Computed values

Calculations on Hf3GaC (space group Cmcm, No. 63) with r2SCAN yield a mass per unit volume of 12.09 g/cm3, a decomposition energy (negative if stable) of -32 meV per atom, a cohesive energy (E_coh) of 6.68 eV atom⁻¹ and a N(EF) of 0.47 per eV per atom.

Calculations on a (0001) slab of Fe6Ga (space group R-3m, No. 166) with r2SCAN yield a WF of 4.44 eV.

With r2SCAN, we obtain for a (100) slab of Sc3ZnN (space group Imma, No. 74) a WF of 2.57 eV.

Calculations on Sr3Sc4O9 (space group R32, No. 155) with r2SCAN+rVV10 yield a heat of formation of -3.58 eV atom⁻¹.

Calculations on HfZrO4 (space group P-1) with r2SCAN+rVV10 yield a shear elastic modulus of 99 GPa and a Young's modulus of 251 GPa.

With r2SCAN, we obtain for the (100) surface of Ru4Ir5 (space group I4/mmm) a surface energy of 3.23 J m⁻².

With r2SCAN+rVV10, we obtain for a (11-23) slab of Ca3(AsO4)2 (space group R-3m, No. 166) an IP of 6.62 eV.

With r2SCAN, we obtain for a (101) slab of Ag2Ga2Se3S (space group C2, No. 5) a surface energy of 0.40 J m⁻².